Computed values

1. LuH3 (P-3c1): r2SCAN meta-GGA compression modulus 90 GPa; vs experiment: bulk modulus = 90 GPa (hexagonal (hcp metal sublattice), pressure derivative fixed at 4, equation of state fit)
2. Hf(SO4)2 (Pnma): r2SCAN meta-GGA compression modulus 88 GPa
3. monoclinic Cu₂ZnSiTeS₃ (Cm): r2SCAN meta-GGA compression modulus 76 GPa
4. orthorhombic intermetallic YSc₂Rh (Pnma): r2SCAN meta-GGA compression modulus 70 GPa
5. orthorhombic intermetallic Ag₂Au₃Zn₃ (Immm): r2SCAN meta-GGA compression modulus 126 GPa
6. monoclinic PdSnTe₃ (palladium tin telluride) (C2/m): r²SCAN+rVV10 compression modulus 25 GPa
7. trigonal Sr₃Ti₂RuO₉ (strontium titanium ruthenium oxide) (P-3m1): r2SCAN meta-GGA compression modulus 192 GPa
8. cubic Pd₇Sb (palladium antimonide) (Fm-3m): r2SCAN meta-GGA compression modulus 175 GPa